With DD-PBE0 on HSE06 geometries, we obtain for Tc incorporated on the Zr sublattice in monoclinic ZrO2 (charge -1, spin 1, about C1 symmetry, nucleus: Zr with 7 O at 2.05 to 2.27 Å, 3.18 Å from the atom with the most spin) (remark: hardly checked against measurements for such a metal; the isotropic part lacks core polarization) an axial hyperfine parameter b of ⁹¹Zr (defined by A∥ = a + 2b) of -0.41 MHz.